Calculated properties

## intermetallic TaOsAl (P4/nmm, No. 129)
DFT-r2SCAN results
volume per atom: 15.2 A^3/atom

## β-barium metaphosphate
DFT-r2SCAN results
computed E_g^dir: 6.24 eV

## VIrSi (Pnma)
time-dependent LDA results
energy loss at the strongest EEL peak by time-dependent density functional theory: 23.2 eV

## Pb2BiO2 (P21/m)
rev-vdW-DF2 results
volume per atom: 25.1 A^3/atom